Hg₅Te₄Se (R3m) by Boltzmann equation in r2SCAN+rVV10 → mean phonon Γ/ω (r2SCAN+vdW, 300 K) 14.4 %
AgCuHgGeTe₄ (I4̄) by Boltzmann equation in r2SCAN+rVV10 → mean phonon Γ/ω (r2SCAN+vdW, 300 K) 4.2 %
AgCu2SbS4 (I-4), temperature: 300 by Boltzmann equation in r2SCAN+rVV10 → mean phonon Γ/ω (r2SCAN+vdW, 300 K) 3.2 %, off-diagonal fraction κOD/κL at room temperature (BTE, r2SCAN) 8.44 %
Tl₂GeTe₅ (P4/mbm) by Boltzmann equation in r2SCAN+rVV10 → mean phonon Γ/ω (r2SCAN+vdW, 300 K) 9.2 %